Calculated properties

| crystal | symmetry | functional | result |
|---|---|---|---|
| zinc metagermanate ilmenite | - | GGA-PBEsol | hole conductivity effective mass (directional harmonic mean) 2.022 mₑ |
| orthorhombic Sr2HfZrO6 | Amm2, No. 38 | GGA-PBE | average electron effective mass 0.66 mₑ |